DFT results

Formula & Case & Theory & Remark & Gibbs free energy of TS3 (Si-O bond cleavage) relative to the separated reactants at 25 °C [kJ/mol] \\
\hline
HF-mediated Si–O bond scission in the SiO$_{2}$ model cluster Si(OH)$_{2}$F-OSiH$_{3}$ in water & no further explicit waters, etchant at 1 mol/L, associative path & PBE0-D3(BJ)/SMD//B3LYP-D4 & this method missed its lab check; in ωB97M-V/SMD it lies below a neighboring minimum, so is no barrier from that side; the vibrations don't confirm a saddle & 27.0 \\